Computed values

Task: estimate the r2SCAN result for trigonal RbLiPdF6 (P312).
Answer: electron DOS effective mass 21 m_e, effective density of states in the conduction band at room temperature 2.4e+21 cm^-3, energy separation between the two lowest conduction bands 0.01 eV, effective mass of a hole (m*h) 19 m_e, hole DOS effective mass 24 m_e and effective density of states for holes at room temperature 2.9e+21 cm^-3

Task: estimate the r2SCAN result for trigonal KNaPuF6 (P-31c).
Answer: electron DOS effective mass 25 m_e, effective density of states in the conduction band at room temperature 3.2e+21 cm^-3, CB1–CB2 separation within the CBM spin channel 0.00 eV, spin splitting between the conduction band edges 0.96 eV, hole DOS effective mass 23 m_e and effective density of states for holes at room temperature 2.7e+21 cm^-3

Q: What does r²SCAN+rVV10 give for monoclinic Cs2Ac2US6 (C2/m)?
A: The electron DOS effective mass is 9.3 m_e, the effective density of states in the conduction band at room temperature is 7.1e+20 cm^-3, the CB1–CB2 separation within the CBM spin channel is 0.00 eV, the spin splitting between the conduction band edges is 0.74 eV, the effective mass of a hole (m*h) is 8.4 m_e and the hole DOS effective mass is 7.3 m_e.

Task: estimate the r2SCAN result for monoclinic Ba2Ti3O8 (C2/m).
Answer: electron DOS effective mass 4.8 m_e, effective density of states in the conduction band at room temperature 2.6e+20 cm^-3, energy separation between the two lowest conduction bands 0.14 eV, effective mass of a hole (m*h) 2.3 m_e, hole DOS effective mass 4.4 m_e and effective density of states for holes at room temperature 2.3e+20 cm^-3

Task: estimate the r²SCAN+U result for Sr4CoRuO8 (Cmmm).
Answer: electron DOS effective mass 24 m_e, effective density of states in the conduction band at room temperature 3e+21 cm^-3, CB1–CB2 separation within the CBM spin channel 0.00 eV, effective mass of a hole (m*h) 2.5 m_e, hole DOS effective mass 3.0 m_e and effective density of states for holes at room temperature 1.3e+20 cm^-3

Task: estimate the r2SCAN result for orthorhombic CuCdVO4 (Cmcm).
Answer: electron DOS effective mass 9.5 m_e, effective density of states in the conduction band at room temperature 7.4e+20 cm^-3, energy separation between the two lowest conduction bands 0.09 eV, effective mass of a hole (m*h) 2.1 m_e, hole DOS effective mass 3.3 m_e and effective density of states for holes at room temperature 1.5e+20 cm^-3

Task: estimate the r²SCAN+U result for triclinic AgMoF6 (P-1).
Answer: electron DOS effective mass 5.3 m_e, effective density of states in the conduction band at room temperature 3e+20 cm^-3, CB1–CB2 separation within the CBM spin channel 0.03 eV, spin splitting between the conduction band edges 0.59 eV, effective mass of a hole (m*h) 3.0 m_e and hole DOS effective mass 2.4 m_e

Q: What does r²SCAN+rVV10 give for NbC2H6SeCl5 (Cmc21)?
A: The electron DOS effective mass is 13 m_e, the effective density of states in the conduction band at room temperature is 1.2e+21 cm^-3, the energy separation between the two lowest conduction bands is 0.00 eV, the effective mass of a hole (m*h) is 3.3 m_e, the hole DOS effective mass is 4.5 m_e and the effective density of states for holes at room temperature is 2.4e+20 cm^-3.

Task: estimate the r2SCAN result for MgRh2Se4 (Fd-3m).
Answer: electron DOS effective mass 1.1 m_e, effective density of states in the conduction band at room temperature 3e+19 cm^-3, energy separation between the two lowest conduction bands 0.00 eV, effective mass of a hole (m*h) 2.1 m_e, hole DOS effective mass 10 m_e and effective density of states for holes at room temperature 8.1e+20 cm^-3

Task: estimate the r²SCAN+rVV10 result for tetragonal In2ZrCl5F (I4mm).
Answer: electron DOS effective mass 2.2 m_e, effective density of states in the conduction band at room temperature 8.4e+19 cm^-3, energy separation between the two lowest conduction bands 0.50 eV, effective mass of a hole (m*h) 0.70 m_e, hole DOS effective mass 0.77 m_e and effective density of states for holes at room temperature 1.7e+19 cm^-3

Q: What does r2SCAN give for orthorhombic Zn2(PO4)(OH) (Pnnm)?
A: The electron DOS effective mass is 0.43 m_e, the effective density of states in the conduction band at room temperature is 7e+18 cm^-3, the energy separation between the two lowest conduction bands is 2.03 eV, the effective mass of a hole (m*h) is 2.5 m_e, the hole DOS effective mass is 4.4 m_e and the effective density of states for holes at room temperature is 2.3e+20 cm^-3.

Q: What does r²SCAN+rVV10 give for CsKEu2Bi2 (P4mm)?
A: The electron DOS effective mass is 0.44 m_e, the effective density of states in the conduction band at room temperature is 7.3e+18 cm^-3, the CB1–CB2 separation within the CBM spin channel is 0.38 eV, the spin splitting between the conduction band edges is 0.10 eV, the hole DOS effective mass is 38 m_e and the effective density of states for holes at room temperature is 5.9e+21 cm^-3.